| formula | symmetry | method | result |
|---|---|---|---|
| Fe2P-type Pt2Ge | P-62m | r²SCAN | electrons per atom (filled shells, Pt 5d) 9.0; band centre from the Fermi level (filled shells, Pt 5d) -3.49 eV; electrons per atom (filled shells, Ge 4s) 1.4; band centre from the Fermi level (filled shells, Ge 4s) -9.98 eV; electrons per atom (filled shells, Ge 4p) 2.8; band centre from the Fermi level (filled shells, Ge 4p) -5.01 eV |
| intermetallic CaMg2Au6 | Immm | r²SCAN | electrons per atom (filled shells, Au 5d) 9.8; band centre from the Fermi level (filled shells, Au 5d) -4.49 eV |
| Sc6SbP2Se3 | C2/m | r²SCAN | electrons per atom (filled shells, Sc 3d) 1.9; band centre from the Fermi level (filled shells, Sc 3d) -3.13 eV; electrons per atom (filled shells, Sb 5s) 1.5; band centre from the Fermi level (filled shells, Sb 5s) -10.03 eV; electrons per atom (filled shells, Sb 5p) 4.0; band centre from the Fermi level (filled shells, Sb 5p) -3.00 eV |
| barium calcium silver antimonide BaCaAg2Sb2 | P-3m1 | r2SCAN+rVV10 | electrons per atom (filled shells, Ba 5p) 6.0; band centre from the valence band top (filled shells, Ba 5p) -14.25 eV; electrons per atom (filled shells, Ag 4d) 9.9; band centre from the valence band top (filled shells, Ag 4d) -5.47 eV; electrons per atom (filled shells, Sb 5s) 1.7; band centre from the valence band top (filled shells, Sb 5s) -9.81 eV |
| AlNaTeS | Cc | r2SCAN+rVV10 | electrons per atom (filled shells, Al 3p) 1.7; electrons per atom (filled shells, Te 5s) 1.7; band centre from the valence band top (filled shells, Te 5s) -10.07 eV; electrons per atom (filled shells, Te 5p) 4.7; band centre from the valence band top (filled shells, Te 5p) -1.29 eV; electrons per atom (filled shells, S 3p) 4.9 |
| calcium gold silicide CaAuSi | P-6m2 | r²SCAN | electrons per atom (filled shells, Au 5d) 9.6; band centre from the Fermi level (filled shells, Au 5d) -5.34 eV; electrons per atom (filled shells, Si 3p) 3.6; band centre from the Fermi level (filled shells, Si 3p) -2.57 eV |
| intermetallic FeNi2Pt6 | P42/mnm | r²SCAN | electrons per atom (filled shells, Fe 3d) 6.4; band centre from the Fermi level (filled shells, Fe 3d) -4.06 eV; electrons per atom (filled shells, Ni 3d) 8.7; band centre from the Fermi level (filled shells, Ni 3d) -2.08 eV; electrons per atom (filled shells, Pt 5d) 9.0; band centre from the Fermi level (filled shells, Pt 5d) -3.61 eV |
| FrPdF5 | Imma | r²SCAN | electrons per atom (filled shells, Pd 4d) 7.5; band centre from the valence band top (filled shells, Pd 4d) -3.58 eV; electrons per atom (filled shells, F 2p) 5.6; band centre from the valence band top (filled shells, F 2p) -2.60 eV |
| CrRhAsO6 | P-31c | r2SCAN+U | electrons per atom (filled shells, As 4p) 1.1; band centre from the Fermi level (filled shells, As 4p) -6.93 eV; electrons per atom (filled shells, O 2p) 4.9; band centre from the Fermi level (filled shells, O 2p) -4.26 eV |
| Rb2CdGeI6 | R-3 | r2SCAN+rVV10 | electrons per atom (filled shells, Ge 4p) 1.9; electrons per atom (filled shells, I 5p) 5.5; band centre from the valence band top (filled shells, I 5p) -1.68 eV |
| intermetallic Sr5CaBi4 | C2/m | r2SCAN+rVV10 | electrons per atom (filled shells, Bi 6s) 1.8; band centre from the Fermi level (filled shells, Bi 6s) -10.71 eV; electrons per atom (filled shells, Bi 6p) 4.9; band centre from the Fermi level (filled shells, Bi 6p) -2.17 eV |
| intermetallic FeNi5Pt6 | Immm | r²SCAN | electrons per atom (filled shells, Fe 3d) 6.4; band centre from the Fermi level (filled shells, Fe 3d) -3.81 eV; electrons per atom (filled shells, Ni 3d) 8.7; band centre from the Fermi level (filled shells, Ni 3d) -2.06 eV; electrons per atom (filled shells, Pt 5d) 9.0; band centre from the Fermi level (filled shells, Pt 5d) -3.74 eV |
| Ga3Sr3Ge2SbO14 | P321 | r²SCAN | electrons per atom (filled shells, O 2p) 5.1; band centre from the valence band top (filled shells, O 2p) -1.77 eV |
| C20H15FN2O2 | P-1 | r2SCAN+rVV10 | electrons per atom (filled shells, C 2p) 2.7; band centre from the valence band top (filled shells, C 2p) -5.25 eV; electrons per atom (filled shells, H 1s) 0.7; band centre from the valence band top (filled shells, H 1s) -5.98 eV; electrons per atom (filled shells, O 2p) 4.1; band centre from the valence band top (filled shells, O 2p) -5.80 eV |
| C14H10O8 | C2/c | r2SCAN+rVV10 | electrons per atom (filled shells, C 2p) 2.4; band centre from the valence band top (filled shells, C 2p) -5.56 eV; electrons per atom (filled shells, H 1s) 0.5; band centre from the valence band top (filled shells, H 1s) -5.73 eV; electrons per atom (filled shells, O 2p) 4.5; band centre from the valence band top (filled shells, O 2p) -4.73 eV |
| Ru6GaAl5 | Immm | r²SCAN | electrons per atom (filled shells, Al 3p) 2.0; band centre from the Fermi level (filled shells, Al 3p) -3.72 eV |